## K-for-Ti substitution in amorphous Ti₃₈B₂₅N₃₇, unweighted average over sites
RPBE on r²SCAN geometries results
remark: not checked against measurements; a learned potential made the glass; only 1 site gave a value; sites were chosen for an easy hop of the host's atom
barrier to hop into a neighbouring Ti vacancy: 0.18 eV

## Zn-for-Ti substitution in amorphous TiSi, unweighted average over sites
PBEsol on r²SCAN geometries results
remark: not checked against measurements; a learned potential made the glass; some hops end in hardly any well; only 2 sites gave a value; sites were chosen for an easy hop of the host's atom
barrier to hop into a neighbouring Ti vacancy: 0.29 eV